Computed values

Task: estimate the a mean-field microkinetic model on optB88-vdW//rev-vdW-DF2 (worse than guessing on published processes) result for thermal ALD of NiSi2 on Si-terminated NiSi2(111) from NiCp2, then SiHCl3, then H2 (doses: 10 Pa for 2 s then 100 Pa for 10 s then 100 Pa for 10 s, with 5 s purges) (remark: this model missed its lab check; growth from the precursor alone may be false; the model has no sink for the precursor's carbon, so any that stays limits growth; saturation is unsure, as dense layers rebuild the surface; self-limited growth, off the film's composition, with solid C favoured).
Answer: net number of Ni atoms deposited per unit area per cycle at 400 °C 2.1 atoms/nm² and net number of Si atoms deposited per unit area per cycle at 400 °C 1.0 atoms/nm²

Q: What does a mean-field microkinetic model on RPBE//rev-vdW-DF2 (worse than guessing on published processes) give for thermal ALD of NiSi on Ni/Si-terminated NiSi(111) from Ni(iPr-amd)2, then SiH2Cl2 (doses: 10 Pa for 2 s then 100 Pa for 10 s, with 5 s purges, iPr-amd: N,N'-diisopropylacetamidinate) (remark: this model missed its lab check; growth from the precursor alone may be false; the precursor already loosens a ligand as it lands; the model has no sink for the precursor's carbon, so any that stays limits growth; some by-products' volatility is assumed; no growth of NiSi; that may be false, as this functional puts deposition too far uphill)?
A: The net number of Ni atoms deposited per unit area per cycle at 100 °C is 0.00 atoms/nm², the net number of Si atoms deposited per unit area per cycle at 100 °C is 0.00 atoms/nm², the net number of Ni atoms deposited per unit area per cycle at 200 °C is 0.00 atoms/nm², the net number of Si atoms deposited per unit area per cycle at 200 °C is 0.00 atoms/nm², the net number of Ni atoms deposited per unit area per cycle at 300 °C is 0.00 atoms/nm² and the net number of Si atoms deposited per unit area per cycle at 300 °C is 0.00 atoms/nm².

Task: estimate the a mean-field microkinetic model on optB88-vdW//rev-vdW-DF2 (worse than guessing on published processes) result for thermal ALD of Ni2Si on Ni-terminated δ-Ni2Si(100) (axes b < a < c) from Ni(iPr-dad)2, then Si3H8 (doses: 10 Pa for 2 s then 100 Pa for 10 s, with 5 s purges, iPr-dad: 1,4-diisopropyl-1,4-diazabutadiene) (remark: this model missed its lab check; growth from the precursor alone may be false; the model has no sink for the precursor's carbon, so any that stays limits growth; saturation is unsure, as dense layers rebuild the surface; no growth of Ni2Si, with solid C favoured; that may be false, as this functional puts deposition too far uphill).
Answer: net number of Ni atoms deposited per unit area per cycle at 100 °C 0.00 atoms/nm² and net number of Si atoms deposited per unit area per cycle at 100 °C 0.00 atoms/nm²